Computed values

1. GaTi2 (P63/mmc, No. 194): BEEF-vdW local spin moment on Ti 0.00 μ_B
2. B19 PtTi: DFT-LDA local spin moment on Ti 0.00 μ_B
3. gamma-titanium aluminide (P4/mmm, No. 123): revPBE local spin moment on Ti 0.00 μ_B
4. Ti2LiO4 spinel: BEEF-vdW local spin moment on Ti 0.00 μ_B
5. A15 AuTi3: OFR2 local spin moment on Ti 0.00 μ_B
6. Mn5Si3-type pentatitanium trisilicide: DFT (PBEsol) local spin moment on Ti 0.00 μ_B
7. rhombohedral TiF3 (R-3c): HSE06 hybrid DFT local spin moment on Ti 0.71 μ_B